{"formula": "Au4Ga", "sg": "#11", "xc": "r2SCAN", "net moment [μB/atom]": 0.00}
{"formula": "rocksalt MnTe", "xc": "r2SCAN", "net moment [μB/atom]": 0.00}
{"formula": "Rb2Pb2Se3", "sg": "#15", "xc": "r²SCAN+rVV10", "net moment [μB/atom]": 0.00}
{"formula": "Sc3ZrN3", "sg": "#217", "xc": "revTPSS", "net moment [μB/atom]": 0.00}
{"formula": "Pb7MgTi8O24", "sg": "#221", "xc": "HSE06", "net moment [μB/atom]": 0.00}
{"formula": "GdPdPb", "sg": "#189", "xc": "r2SCAN", "remark": "the magnetic order is undecided", "net moment [μB/atom]": 0.00}
{"formula": "ZnSiAsP", "sg": "#24", "xc": "HSE06", "net moment [μB/atom]": 0.00}
{"formula": "Ca2Zn16Al", "sg": "#160", "xc": "r2SCAN", "net moment [μB/atom]": 0.00}